DFT results

* ScNiZn4 in P-6m2, on the lattice of YNiZn4: r²SCAN avg. NN distance rNN 2.598 Å, avg. NN distance at the Sc site (18 neighbors) 3.186 Å
* Sr2ScTaO6 in P4/mmm: PBEsol calculated band-gap energy 2.80 eV
* ZrVCu in Imma: optB88-vdW mean density of states in a window of roughly ±0.2 eV centred on EF 1.554 states/eV per atom
* K4SiGeAs4 in I222: MACE-MPA-0+D3(BJ) (machine-learned potential) E_form -0.43 eV per atom